With PET-OMat-S (machine-learned potential), we obtain for ordered Mg1.5Zn0.5InPN4 in P1, #1 an incompressibility of 142 GPa.
Calculations on AuAlGeSe4 in I-4, #82 with DFT-PBEsol yield an incompressibility of 40 GPa.
With MACE-MPA-0 (machine-learned potential), we obtain for BaMoPO6 in P312, #149 an incompressibility of 97 GPa.
With PET-MAD-S 1.6+D3(BJ) (machine-learned potential), we obtain for AgCd2AlSe4 in I-42m, #121 an incompressibility of 54 GPa.
Calculations on AlPd6Te in P4/mmm, #123 with DFT-PBEsol yield an incompressibility of 175 GPa.
With MACE-MPA-0 (machine-learned potential), we obtain for Ti3Mo5 in Cmmm an incompressibility of 185 GPa.
Calculations on MnPdGa2 in P4/mmm with MACE-MPA-0 (machine-learned potential) (remark: not the ground state) yield an incompressibility of 111 GPa.
With MACE-MPA-0 (machine-learned potential), we obtain for TaWAs2 in Imm2, #44 an incompressibility of 209 GPa.
Calculations on TiZnCd2In3 in C2/m, #12 with MACE-MPA-0 (machine-learned potential) yield an incompressibility of 57 GPa.
Calculations on ZnPtBi2O8 in P2/m, #10 with PET-OMat-S (machine-learned potential) yield an incompressibility of 132 GPa.
With PET-OMat-S (machine-learned potential), we obtain for Ca8BiPTe4Br2 in C222, #21 an incompressibility of 35 GPa.
Calculations on Rh2B3 in P63/mmc with DFT-r2SCAN yield an incompressibility of 270 GPa.